Simulation summary

compound & system & functional & remark & result \\
\hline
unsupported 6-cation-layer Hf$_{0.5}$Zr$_{0.5}$O$_2$ (001) slab cleaved from the monoclinic P21/c phase & Hf and Zr on alternating planes, 2×1 lateral cell, bare faces, 1 Ca_Hf + 1 V_O in each 53 Å² cell, dopants at the film centre & PBEsol on r2SCAN+rVV10 geometries & not checked against measurements & solution energy (taking up rock-salt CaO and giving off monoclinic HfO2) 1.033 eV per Ca \\
a free-standing (001) film of 6 cation layers cut from monoclinic (P21/c) HfO2 & 2×1 cell, bare, doped with 1 Ca for Hf and 1 O vacancy per 53 Å² cell, dopants in the outermost cation layer & r2SCAN on r2SCAN+rVV10 geometries & not checked against measurements & solution energy (taking up rock-salt CaO and giving off monoclinic HfO2) -0.849 eV per Ca; change on doping in the vacuum-level step (face near the dopants minus far face) -0.92 eV \\